First-principles data

Calculations on C$_{14}$H$_{14}$BrNO$_5$ (space group #4) with r²SCAN+rVV10 yield a C 2p PDOS per atom integrated over occupied states of 2.7, a DOS-weighted average of E − E$_{VBM}$ over occupied C 2p states of -4.78 eV, a H 1s PDOS per atom integrated over occupied states of 0.7, a DOS-weighted average of E − E$_{VBM}$ over occupied H 1s states of -5.16 eV, an O 2p PDOS per atom integrated over occupied states of 4.4 and a DOS-weighted average of E − E$_{VBM}$ over occupied O 2p states of -3.61 eV.